First-principles data

rev-vdW-DF2 run on Ti₂Sc₃Cs₃S₁₀ in Cm finished: D_calc = 3.34 g cm⁻³, energy relative to competing phases = 33 meV atom⁻¹
r2SCAN+rVV10 run on GaLa₃P₄ in P2₁/m finished: D_calc = 5.21 g cm⁻³, energy relative to competing phases = 61 meV atom⁻¹, cohesive energy = 5.17 eV per atom
r2SCAN+rVV10 run on HgNa₂Ge in Cmcm finished: D_calc = 5.36 g cm⁻³, energy relative to competing phases = 40 meV atom⁻¹, cohesive energy = 1.95 eV per atom, Fermi-level density of states = 0.09 per eV per atom
r2SCAN+rVV10 run on In₃As₄F₉ in R3̄m finished: D_calc = 3.92 g cm⁻³, energy relative to competing phases = 232 meV atom⁻¹, cohesive energy = 3.66 eV per atom
DFT (r2SCAN) run on LuOsPd in P3m1 finished: D_calc = 14.81 g cm⁻³, energy relative to competing phases = 113 meV atom⁻¹, cohesive energy = 6.08 eV per atom, Fermi-level density of states = 0.50 per eV per atom
DFT (r2SCAN) run on Zr₂SiN₄ in I4₁/amd finished: D_calc = 5.34 g cm⁻³, energy relative to competing phases = 149 meV atom⁻¹, cohesive energy = 6.51 eV per atom
DFT (r2SCAN) run on MoRu2Cu in Fm-3m finished: D_calc = 10.97 g cm⁻³, cohesive energy = 5.41 eV per atom, Fermi-level density of states = 1.194 per eV per atom
DFT (r2SCAN) run on Ta₇Si in P4/mbm finished: D_calc = 15.37 g cm⁻³, energy relative to competing phases = 112 meV atom⁻¹, cohesive energy = 7.68 eV per atom, Fermi-level density of states = 0.90 per eV per atom
DFT (r2SCAN) run on MoZr₂CuN₄ in Cm, ISPIN = 1 finished: D_calc = 6.64 g cm⁻³, cohesive energy = 6.09 eV per atom
DFT (r2SCAN) run on CrFeMnCoN₄ in I4̄ finished: D_calc = 5.41 g cm⁻³, energy relative to competing phases = 80 meV atom⁻¹, cohesive energy = 4.75 eV per atom, Fermi-level density of states = 0.21 per eV per atom
DFT (r2SCAN) run on CoMn₂Si₃ in P3 finished: D_calc = 6.15 g cm⁻³, energy relative to competing phases = 29 meV atom⁻¹, cohesive energy = 4.56 eV per atom, Fermi-level density of states = 0.26 per eV per atom
DFT (r2SCAN) run on VMg₅O₆ in R3̄m finished: D_calc = 3.94 g cm⁻³, energy relative to competing phases = 60 meV atom⁻¹, cohesive energy = 5.32 eV per atom
r2SCAN+rVV10 run on GaS₂ in P2₁/c finished: D_calc = 3.17 g cm⁻³, energy relative to competing phases = 47 meV atom⁻¹, cohesive energy = 3.69 eV per atom
DFT (r2SCAN) run on NbCu2 in P6/mmm finished: D_calc = 9.02 g cm⁻³, cohesive energy = 4.76 eV per atom, Fermi-level density of states = 0.254 per eV per atom
r2SCAN+rVV10 run on CuHfTaTe5 in R3m finished: D_calc = 8.01 g cm⁻³, energy relative to competing phases = 119 meV atom⁻¹, cohesive energy = 4.42 eV per atom, Fermi-level density of states = 0.50 per eV per atom
DFT (r2SCAN) run on Mn₄MoC₂ in Cmcm finished: D_calc = 6.64 g cm⁻³, energy relative to competing phases = 110 meV atom⁻¹, cohesive energy = 4.81 eV per atom, Fermi-level density of states = 0.59 per eV per atom